crystal	symmetry	method	result
Sr2Ru2GeN	Immm	DFT-r2SCAN	magnitude of CQ(Ru) 161 MHz; highest Ru NQR frequency 46.4 MHz; germanium electric field gradient (Vzz) 16.6 ×10²¹ V/m²; germanium electric field gradient (EFG) asymmetry parameter 0.88; magnitude of CQ(Ge) 78.7 MHz; highest Ge NQR frequency 12.3 MHz
CaAg4Si2	Cmmm	DFT-r2SCAN	elastic constant C11 134 GPa; elastic constant C12 77.0 GPa; elastic constant C13 43.1 GPa; elastic constant C22 126 GPa; elastic constant C23 80.5 GPa; elastic constant C33 134 GPa
Sr₂Pd₃CuSi₄	P4̄m2, tetragonal	DFT-r2SCAN	Bader volume averaged over Sr sites 17.2 Å3; Bader volume averaged over Pd sites 21.6 Å3; Bader volume averaged over Cu sites 15.4 Å3; Bader volume averaged over Si sites 17.0 Å3
Cs₃Rb₄KCl₈	R3̄m, rhombohedral	DFT-HSE06	computed SOC-corrected band gap 6.21 eV